First-principles data

At the HSE06-D3(BJ)//r2SCAN+rVV10 level, the reaction Hacac → acac* + H* (by O-H scission; Hacac = acetylacetone (enol)) on amorphous Ta2O5 with 4.7 OH per nm² (1.27 nm² cell) (remark: not checked against measurements; one patch of a glass that a learned potential made; the product is barely a minimum; the slab has a lower form) shows a reaction energy (from the separated reactants to the adsorbed products) of -1.10 eV.

At the CCSD(T)//ωB97X-D3(BJ) level, the gas-phase dissociative ionization e⁻ + IrMeF → IrMe⁺ + F + 2 e⁻ (remark: not checked against measurements; a ground state's spin is unsure) shows a thermochemical threshold energy at 0 K of 12.39 eV.

According to DFT-r2SCAN, an O atom (bonded to 3 In and 1 Zn; 3.39 Å from the defect) at an O vacancy (charge 0; the missing O was bonded to 3 In and 1 Zn; nearest metals In at 1.7 Å, In at 1.8 Å, In at 2.7 Å, Zn at 2.7 Å and In at 3.6 Å) in amorphous In-Ga-Zn oxide (In:Ga:Zn = 5:1:3) (remark: not checked against measurements; a learned potential made the glass; with the core hole its sign may differ) has an initial-state O 1s binding-energy shift (relative to its element's mean in the defect-free film) of 0.28 eV and an initial-state O 1s binding-energy shift (relative to the same atom without the defect) of 0.03 eV.

According to binary-encounter-Bethe (BEB) theory on Hartree-Fock orbitals with an ωB97M-V threshold, gaseous ZnI2 (name: zinc diiodide) (remark: not checked against measurements) has an electron-impact ionization rate coefficient (Maxwellian electrons, kT = 2 eV) of 6.9e-16 m³/s, an electron-impact ionization rate coefficient (Maxwellian electrons, kT = 3 eV) of 5e-15 m³/s, an electron-impact ionization rate coefficient (Maxwellian electrons, kT = 5 eV) of 2.8e-14 m³/s and an electron-impact ionization rate coefficient (Maxwellian electrons, kT = 10 eV) of 1.2e-13 m³/s.

At the r2SCAN-D4//ωB97X-D3(BJ) level, the gas-phase dissociative electron attachment e⁻ + CH2OH → HCHO + H⁻ (parent molecule: hydroxymethyl radical) (remark: not checked against measurements) shows a thermochemical threshold energy at 0 K of 0.74 eV.

According to DFT-HSE06, a Hg atom occupying an Al lattice site (Hg_Al) in alpha-alumina (most stable configuration of each charge state) (remark: the supercell may bias an open shell's anisotropy; not checked against measurements) has a transition level above the valence band top at a hydrostatic volume change of -1.5% (+1/0) of 1.618 eV, a transition level above the valence band top at a hydrostatic volume change of +1.5% (+1/0) of 1.575 eV, a transition level above the valence band top at -2% biaxial strain in the (001) plane (+1/0) of 1.630 eV, a transition level above the valence band top at +2% biaxial strain in the (001) plane (+1/0) of 1.363 eV, a transition level above the valence band top at -1% strain under uniaxial stress along [100] in the most favourable orientation (+1/0) of 1.571 eV and a transition level above the valence band top at +1% strain under uniaxial stress along [100] in the most favourable orientation (+1/0) of 1.522 eV.

According to DFT-r2SCAN, an O atom (bonded to 4 In; 2.79 Å from the defect) at an O vacancy holding two H (charge 0; as two H on metals; the missing O was bonded to 4 In; nearest metals In at 2.1 Å, In at 2.4 Å, In at 2.7 Å, In at 2.8 Å and In at 3.5 Å) in In2O3 (amorphous) (remark: such values missed their lab check; a learned potential made the glass; includes a lasting rearrangement of the glass; the sign means little, as η is near 1) has a quadrupole coupling C_Q of ¹⁷O of 2.70 MHz and a field-gradient asymmetry η of 0.94.

At the PBEsol + Boltzmann transport with electron-phonon scattering level, B2 ruthenium monosilicide (remark: the same calculation in r2SCAN missed its lab check on Hall coefficients for a constant mean free path; may not be converged) shows an ordinary weak-field Hall coefficient at 295 K (negative if electron-like) of 3.46 ×10⁻¹⁰ m³/C and a phonon-limited Hall mobility at 295 K of 84 cm²/(V s).

According to harmonic transition-state theory on rev-vdW-DF2, the elementary step *SiI3N(C(CH3)(NCH(CH3)2))(CH(CH3)2) → *iPr-amd + *SiI3 on CoSi(100) (Co/Si-terminated) (iPr-amd: N,N'-diisopropylacetamidinate) (remark: this method missed its lab check on barriers; only an estimate, as no saddle converged) has a log10 of the backward rate constant in s⁻¹ (300 °C, per site at unit coverages) of -16.0 and a log10 of the reaction probability per collision from the gas (300 °C) of -0.1.

According to ωB97M-V//ωB97X-D3(BJ), the gas-phase dissociation SnH3(OMe)⁺ → SnH3 + OCH3⁺ (rearranged) (remark: not checked against measurements) has a dissociation energy at 0 K of 1.26 eV.

At the PBE0-D3(BJ) level, the gas-phase reaction WCl2(NH2)4 → WCl2(NH2)3 + NH2 (remark: not checked against measurements) shows a bond dissociation enthalpy at 298 K of 188.6 kJ/mol and a reaction entropy at 298 K and 1 bar of 164 J/(mol K).

According to DFT-HSE06, interstitial O in amorphous InGaZnO4 (cooled at 3 K/ps) (at a site where it rests at charge 0 as a peroxide ion, with O bonded to Ga at 2.06 Å, In at 2.37 Å, In at 2.44 Å, and O bonded to Ga at 1.86 Å, In at 2.44 Å, Fermi level at the conduction band minimum, against ½O2) (remark: a learned potential made the glass; not checked against measurements, and a related check on crystals missed; a single hole may be bound too weakly; one site in one model) has a formation energy (charge -1) of 0.39 eV.